{"compound": "silicon", "space_group": "Fd-3m", "system": "Au on Si's site at the 90° Shockley partial, Burgers vector 1/6⟨112⟩, line along ⟨110⟩, glide plane (111), core structure: glide set, with the single-period reconstruction, one defect per 15.4 Å of line", "method": "DFT-r2SCAN", "d_NN(Au), bulk, q = 0 [Å]": 2.42, "Löwdin atomic charge on Au in the bulk (q = 0) [e]": 0.69, "Hirshfeld μ(Au), bulk site, charge state 0 [μ_B]": 0.56, "V_rel in bulk (charge state 0) [Å³]": 3.2}